Computed values

Formula & System & Method & E$_{B}$(Ru 3d5/2) (E$_{F}$ = 0, calibrated to one experimental line) [eV] & Ru 3d5/2 binding energy shift relative to the substrate peak [eV] \\
\hline
(0001) face of ruthenium with 25% of its hcp hollows filled by oxygen in a 2×2 superstructure & surface Ru atom (bonded to 9 Ru, and to O of the adsorbate; 1.2 Å below the adsorbate-free surface's top heavy atom) beside intact adsorbed HCOOH, adsorbate coverage of 0.99 per nm² & RPBE ΔSCF on r2SCAN+rVV10 geometries & 279.75 & -0.25 \\